Computed values

Lu₂Ge₂As₂Se₃ (P-3m1, No. 164); r²SCAN+D4; volume: 26.0 Å³ per atom
Tm2Pd2In (P4/mbm); r2SCAN meta-GGA; volume: 21.1 Å³ per atom